Simulation summary

GGA-PBEsol run on (101) surface of α-cristobalite SiO2 with 4.9 Q³ silanols/nm², band of the O-H stretch of hydrogen-bonded OH bonded to Si (the lower in wavenumber of 2 such; one mode per cell) at the reacting site after the step O-SiMe3* + SiH2(NEt2)2 → O-SiH2(NEt2)* + SiMe3(NEt2) (earlier: SiMe3(NMe2) binds at O-H and loses NMe2 as HNMe2), simulation cell of 1.6 nm² (remark: not checked against measurements; the product may have lower forms) finished: IR intensity per cell with the field normal to the surface = 890 km/mol